SrCo2Ga2(1 0 0) surface (P4/nmm), film thickness 4.2 Å
functional: DFT-r2SCAN
net magnetic moment: 0.5 μB/atom

BaMn2Bi2 (I4/mmm)
functional: DFT-r2SCAN
remark: not the ground state; doubtful: it relaxed to a cell whose proportions differ from the given one's by over 8%
net magnetic moment: 1.9 μB/atom

CrIr3 (Pm-3m)
functional: BLYP
net magnetic moment: 0.3 μB/atom

Mo2VSe5Te (Cm), sheet, 2 layers
functional: HSE12s
net magnetic moment: 0.1 μB/atom

K2AuCoO4(0 1 0) surface (Amm2), film thickness 6.6 Å
functional: DFT-r2SCAN
net magnetic moment: 0.2 μB/atom

TaCo2Al5 (I4/mmm), (100) surface, 9.7 Å film
functional: DFT-r2SCAN
net magnetic moment: 0.1 μB/atom

NaFeP(1 0 1) surface (P4/nmm), film thickness 13.1 Å
functional: DFT-PBEsol
net magnetic moment: 0.1 μB/atom

Li4IrO4 (I4/m), (110) surface, 10.1 Å film
functional: TASK
remark: not the ground state
net magnetic moment: 0.3 μB/atom

Zr4Ir4Fe3Co (P2/m)
functional: DFT-r2SCAN
net magnetic moment: 0.8 μB/atom

Fe2Pd6Ag, thin film exposing the (001) face, ca. 8 Å thick, in the ordered crystal's own setting, outermost Fe sites occupied by Mn
functional: DFT-PBEsol
net magnetic moment: 1.1 μB/atom

FePt2, thin film exposing the (10-10) face, film thickness ~13 Å
functional: SOGGA
net magnetic moment: 1.3 μB/atom

Mn7FeB8 (Cm)
functional: DFT-r2SCAN
net magnetic moment: 1.0 μB/atom

Ba2SnPbOs2O12 (C2)
functional: DFT-r2SCAN
net magnetic moment: 0.1 μB/atom

Fe4Co3(0001) surface (R-3m), film thickness 11.3 Å
functional: BEEF-vdW
net magnetic moment: 2.3 μB/atom

FeCu8(0 0 1) surface (I4/mmm), film thickness 7.1 Å
functional: DFT-PBEsol
remark: not the ground state
net magnetic moment: 0.3 μB/atom

V2FePt3(0 1 0) surface (Cmmm), film thickness 5.7 Å
functional: DFT-PBEsol
remark: not the ground state; doubtful
net magnetic moment: 0.2 μB/atom

Cs2NiBr5 (I4mm), (100) surface, 11.3 Å film
functional: HISS
net magnetic moment: 0.1 μB/atom

FePdNi (P-6m2)
functional: r²SCAN+rVV10
net magnetic moment: 1.4 μB/atom

Ni7RhPd2 (C2)
functional: DFT-PBEsol
net magnetic moment: 0.6 μB/atom

WFe5Al4(1 1 0) surface (P4/mmm), film thickness 8.1 Å
functional: DFT-HSE06
net magnetic moment: 1.2 μB/atom

PdNi (C2/m)
functional: DFT-r2SCAN
net magnetic moment: 0.6 μB/atom

Ru2CoCuAl4(1 1 0) surface (P4mm), film thickness 6.3 Å
functional: HISS
net magnetic moment: 0.2 μB/atom

Cs4RuO4(0 0 1) surface (I4/m), film thickness 11.8 Å
functional: DFT-HSE06
remark: not the ground state
net magnetic moment: 0.2 μB/atom

IrCo (R-3m), (10-11) surface, 4.5 Å film
functional: DFT-PBEsol
net magnetic moment: 1.0 μB/atom